HSE06 run on K₂PdO₂ (space group Immm) finished: calculated least direct gap = 3.52 eV
HSE06 run on LiDySe₂ (space group R3̄m) (remark: 4f levels left out) finished: calculated least direct gap = 3.59 eV
HSE06 run on marcasite-type RuP2 (space group Pnnm) finished: calculated least direct gap = 1.79 eV
HSE06 run on Ba₃Y₂O₅Se (space group Pmm2) finished: calculated least direct gap = 3.74 eV